{"formula": "Ru-1212 (RuCu2GdSr2O8)", "sg": "P4/mbm, #127", "xc": "r²SCAN", "Sr root mean square displacement (1D RMSD) at 0 K [Å]": 0.042, "Gd root mean square displacement (1D RMSD) at 0 K [Å]": 0.031, "Cu root mean square displacement (1D RMSD) at 0 K [Å]": 0.038, "Ru root mean square displacement (1D RMSD) at 0 K [Å]": 0.030, "O root mean square displacement (1D RMSD) at 0 K [Å]": 0.059}
{"formula": "Zn3Se2S", "sg": "Cc, #9", "case": "hole carriers", "xc": "HSE06+SOC", "largest ratio of power factor to scattering time at 300 K [×10¹⁰ W/(m K² s)]": 8.4, "largest ratio of power factor to scattering time at 600 K [×10¹⁰ W/(m K² s)]": 29, "largest ratio of power factor to scattering time at 900 K [×10¹⁰ W/(m K² s)]": 52}
{"formula": "brannerite-type ZnV2O6", "sg": "C2/m", "case": "holes", "xc": "HSE06+SOC", "Seebeck coefficient at 300 K and a carrier concentration of 1e+18 cm⁻³ [μV/K]": 621, "Seebeck coefficient at 300 K and a carrier concentration of 1e+19 cm⁻³ [μV/K]": 424, "Seebeck coefficient at 300 K and a carrier concentration of 1e+20 cm⁻³ [μV/K]": 232, "Seebeck coefficient at 300 K and a carrier concentration of 1e+21 cm⁻³ [μV/K]": 81}
{"formula": "BaTe2", "sg": "I4/mcm, #140", "case": "hole carriers", "xc": "HSE06+SOC", "largest ratio of power factor to scattering time at 300 K [×10¹⁰ W/(m K² s)]": 3.8, "largest ratio of power factor to scattering time at 600 K [×10¹⁰ W/(m K² s)]": 11, "largest ratio of power factor to scattering time at 900 K [×10¹⁰ W/(m K² s)]": 21}